Computed values

r²SCAN+U gives Ag2MnO2(PO4) [#12] a N(E_F) of 0.19 per eV per atom.
DFT-r2SCAN predicts that Zr4N3 [#12] has a N(E_F) of 0.36 per eV per atom.
DFT-r2SCAN gives YIr2GaSi [P4/nmm] a N(E_F) of 0.54 per eV per atom.
DFT-r2SCAN predicts that Y4RhGa3 [#25] has a N(E_F) of 0.87 per eV per atom.